Formula  Symmetry  System  Method  Remark  Result  lab value
monoclinic aluminum orthoniobate  C2/m  substitutional tantalum impurity at the aluminum site, 1 of 6 replaced  r2SCAN+rVV10  doubtful: it includes the strain energy of another functional's geometry  substitution energy E_sub 2.60 eV  -
ordered Cd0.8Hg0.2S0.2Te0.8(11-20)  R3m  thickness t = 6.8 Å  DFT (r2SCAN)  -  ionization potential (IP) 5.49 eV  -
alpha-elemental tin  Fd-3m  calcium on a lattice site, 1 of 32 replaced  r2SCAN+D3(BJ)  -  substitution energy E_sub 1.01 eV  -
ZrTaNb4N6  P3m1  neutral niobium vacancy defect (site 2 of 4), supercell size: 48 atoms, reference: pure elements  hybrid DFT (HSE06)  doubtful: it includes the strain energy of another functional's geometry  formation energy E_f 2.88 eV  -
Ca2Ni12P7  P-6  substitutional magnesium impurity at the calcium site (15-fold site), 1 of 4 replaced  PET-MAD-S 1.6 (machine-learned potential)  -  substitution energy E_sub 1.41 eV  -
AgCu8  I4/mmm  substitutional indium impurity at the silver site, 1 of 5 replaced  DFT (PBEsol)  -  electronic DOS in a window of about ±0.4 eV centered on the Fermi energy 0.298 states/eV per atom  -
Hf3Al2  P42/mnm  (100) surface, 11.2 Å film  HISS  -  electronic DOS in a window of about ±0.2 eV centered on the Fermi energy 0.698 states/eV per atom  -
ZnCuS2  P-4m2  -  DFT (PBEsol)  -  Voigt–Reuss–Hill shear modulus 24.14 GPa; Hill-averaged Young's modulus 66.22 GPa; isotropic Poisson ratio (VRH) 0.371; longitudinal acoustic velocity (polycrystalline average) 5.153 km/s; polycrystalline transverse sound velocity 2.330 km/s; Debye temperature from elastic constants 298.3 K  -
FeIr2Pt  I-4m2  -  DFT (PBEsol)  -  lowest q = 0 optical phonon frequency ν_opt (minus sign if imaginary) 131.7 cm^-1  -
ordered Cs0.5Rb0.5Br0.5I0.5  P4/mmm  -  WC  -  calculated maximum gap around the Fermi energy 3.872 eV; calculated highest occupied to lowest unoccupied eigenvalue gap 3.872 eV  -
MgIrZn2(100)  I4/mmm  thickness t = 7.6 Å  DFT (r2SCAN)  -  avg. NN distance r_NN 2.615 Å; separation of the film's two opposite outermost atomic planes 6.006 Å; shortest interatomic distance 2.590 Å  -
ordered In0.375Al0.625P  R3m  neutral aluminum interstitial, supercell size: 48 atoms, reference: pure elements  DFT (r2SCAN)  -  formation energy E_f 3.57 eV  -
YSc2O4  Cmcm  -  v2-sregTM  -  electronic DOS in a window of about ±0.4 eV centered on the Fermi energy 0.240 states/eV per atom  -
MnFe2F8(110)  I-42m  thickness t = 10.0 Å  DFT (PBEsol)  not the ground state  net magnetization 1.24 μB per atom  -
Rh3IrGe4  Pm  neutral germanium vacancy defect (site 3 of 4), supercell size: 32 atoms, reference: pure elements  PET-OMAD-S (machine-learned potential)  -  formation energy E_f 3.09 eV  -
Pd5Se8  I-4m2  -  OFR2  -  electronic DOS in a window of about ±0.4 eV centered on the Fermi energy 0.443 states/eV per atom  -
Cs2Ge3Te5  C2/m  -  HISS  -  calculated VBM–CBM gap 0.30 eV  -
Ti2TaNbCo12  P4/mmm  Mn substituting for Ti, 1 in 4  DFT (PBEsol)  -  electronic DOS in a window of about ±0.4 eV centered on the Fermi energy 1.199 states/eV per atom  -
InAl7P2As6  R3m  -  hybrid DFT (HSE06)  -  calculated maximum gap around the Fermi energy 2.043 eV; calculated highest occupied to lowest unoccupied eigenvalue gap 2.043 eV  -
NdRhSi3  I4mm  -  LDA (VWN)  -  electronic DOS in a window of about ±0.2 eV centered on the Fermi energy 2.389 states/eV per atom; spin polarisation near the Fermi level 87.51 %; largest atomic spin magnetic moment 3.190 μB  -
HfCu2In  -  thin film exposing the (110) face, thickness ≈ 9 Å  TM  -  WF 4.58 eV  -
CrNiN2(110)  I-42d  thickness t = 6.1 Å  DFT (LDA)  doubtful: it includes the strain energy of another functional's geometry  E_surf 1.90 J m⁻²  -
triclinic CaGe2O5  -  substitutional niobium impurity at the calcium site, x_Nb = 25%  DFT (r2SCAN)  -  lattice parameter along the a axis 5.482 Å; cell length b 5.496 Å; lattice parameter c 6.975 Å; relative change in volume per atom 1.641 %  -
Fe2CoNi(110)  Pmmm  thickness t = 6.1 Å  DFT (r2SCAN)  -  electronic DOS in a window of about ±0.2 eV centered on the Fermi energy 0.982 states/eV per atom; spin polarisation near the Fermi level -74.54 %; largest atomic spin magnetic moment 2.982 μB  -
PtAgBi6  R-3  substitutional gold impurity at the silver site, 1 of 4 replaced  DFT (r2SCAN)  doubtful  electronic DOS in a window of about ±0.4 eV centered on the Fermi energy 0.447 states/eV per atom  -
Ti2V3Si4  P21/c  -  SevenNet-0 (machine-learned potential)  -  volume per atom 13.8 Å³/atom  -
TiV3C2P2  P3m1  substitutional arsenic impurity at the phosphorus site (next to 3 Ti and 3 V), 1 of 8 replaced  hybrid DFT (HSE06)  -  substitution energy E_sub 0.66 eV  -
NbAgGe2  P4/nmm  -  hybrid DFT (HSE06)  -  calculated VBM–CBM gap 0.00 eV  -
rock-salt zinc monoxide  -  substitutional scandium impurity at the zinc site, 1 of 27 replaced  hybrid DFT (HSE06)  -  calculated maximum gap around the Fermi energy 2.549 eV; calculated highest occupied to lowest unoccupied eigenvalue gap 0.000 eV  ZnO (phase not stated): band gap = 3.4 eV (intrinsic, undoped)
HgAsP  R3m  -  MACE-MPA-0 (machine-learned potential)  -  bulk modulus K 21 GPa  -
Pd3In  Pm-3m  substitutional gold impurity at the indium site, 1 of 8 replaced  DFT (LDA)  -  electronic DOS in a window of about ±0.4 eV centered on the Fermi energy 0.839 states/eV per atom  -
CdGeTeO6  P312  neutral tellurium interstitial, supercell size: 27 atoms, reference: pure elements  DFT (PBEsol)  -  formation energy E_f 4.27 eV  -